According to HSE06 on r2SCAN geometries, an O atom (neighbours Ga at 1.81 Å (which has 4 O), Ga at 1.86 Å (4 O), In at 2.23 Å (6 O); 2.62 Å from the defect) at an O vacancy (charge +2; the missing O was bonded to 1 In, 1 Ga and 2 Zn; nearest metals Zn at 1.9 Å, Ga at 2.1 Å, Zn at 2.5 Å, In at 3.0 Å and Ga at 3.1 Å) in InGaZnO₄ in the amorphous state (remark: such values missed their lab check; a learned potential made the glass) has a ¹⁷O quadrupolar coupling constant C_Q of 5.32 MHz and a quadrupole asymmetry parameter η of 0.57.